Relaxed structures from a DFT study of these cases:
- cleavage on the (110) plane of RhSi (P213); B20 structure
- the (110) surface of RhSi (P213); B20 structure, cut between atomic planes 0.44 Å apart, with Si outermost on both sides

They can include metastable forms, forms that only their symmetry keeps from distorting, and reference structures, such as a clean host or a free molecule. Many lattices were held, and may come from another functional. Learned potentials proposed many of the starting structures, and made any amorphous part.

A slab (20 Rh and 20 Si atoms), relaxed in r2SCAN with the first 10 atoms held:
40
Lattice="4.6824 0 0 0 6.6219 0 0 0 29.1" pbc="T T F"
Si 1.602 0.609 12.872
Rh 3.056 2.667 12.872
Si 0.74 3.311 13.481
Si 3.081 4.966 13.918
Si 3.943 1.046 14.527
Rh 0.715 5.611 14.527
Rh 1.626 1.655 15.172
Rh 3.967 3.311 15.539
Si 1.602 3.92 16.183
Rh 3.056 5.978 16.183
Rh 3.178 2.892 6.397
Si 0.861 3.316 6.922
Si 2.998 4.977 7.383
Si 4.007 1.124 7.815
Rh 0.653 5.627 7.89
Rh 1.698 1.657 8.552
Rh 3.983 3.306 9.001
Si 1.6 3.905 9.563
Rh 3.021 5.962 9.579
Si 0.72 0.008 10.136
Si 3.076 1.644 10.607
Rh 0.726 2.282 11.225
Si 3.946 4.364 11.242
Rh 1.615 4.966 11.868
Rh 3.966 0.002 12.227
Si 0.744 6.613 16.795
Si 3.08 1.656 17.226
Rh 0.714 2.289 17.828
Si 3.926 4.351 17.847
Rh 1.611 4.943 18.489
Rh 3.973 6.612 18.819
Rh 3.07 2.654 19.43
Si 1.606 0.595 19.505
Si 0.72 3.25 20.086
Si 3.044 5.053 20.652
Rh 0.67 5.627 21.1
Si 3.98 1.069 21.298
Rh 1.646 1.675 21.672
Rh 3.968 3.351 22.05
Si 1.648 3.926 22.48

A slab (20 Rh and 20 Si atoms), relaxed in r2SCAN with the first 10 atoms held:
40
Lattice="4.6824 0 0 0 6.6219 0 0 0 28.6" pbc="T T F"
Si 0.74 3.311 12.435
Si 3.081 4.967 12.872
Si 3.943 1.046 13.481
Rh 0.715 5.611 13.481
Rh 1.626 1.656 14.126
Rh 3.967 3.311 14.493
Si 1.602 3.921 15.137
Rh 3.056 5.978 15.137
Si 0.74 0 15.746
Si 3.081 1.656 16.183
Si 3.04 5.065 6.377
Si 4.03 1.059 6.941
Rh 0.689 5.647 6.921
Rh 1.74 1.569 7.605
Rh 3.99 3.305 7.786
Si 1.598 3.847 8.325
Rh 3.064 5.905 8.613
Si 0.752 6.606 9.121
Si 3.099 1.689 9.543
Rh 0.692 2.336 10.174
Si 3.963 4.348 10.177
Rh 1.638 4.979 10.84
Rh 3.975 0.019 11.199
Si 1.594 0.613 11.824
Rh 3.04 2.658 11.81
Rh 0.699 2.309 16.808
Si 3.935 4.354 16.794
Rh 1.634 4.948 17.419
Rh 3.98 6.61 17.778
Si 1.622 0.619 18.442
Rh 3.033 2.631 18.444
Si 0.758 3.278 19.076
Si 3.093 4.982 19.497
Rh 0.723 5.684 20.006
Si 3.94 1.12 20.293
Rh 1.649 1.662 20.832
Rh 4.081 3.398 21.013
Si 1.688 3.908 21.677
Rh 3.031 5.942 21.698
Si 0.699 6.524 22.241
